Formula	Symmetry	Case	Method	Average volume per atom [Å³/atom]
Sr2Mg2ZnIn3Si4	Cm	-	PET-OMat-S (machine-learned potential)	22.9
TiCo4Al3	P4/mmm, tetragonal	biaxially strained by +2.4% in the (110) plane	r²SCAN	12.0